GeSnS2 (Amm2) | LDA (remark: without LO-TO splitting) | highest zone-center phonon 287 cm⁻¹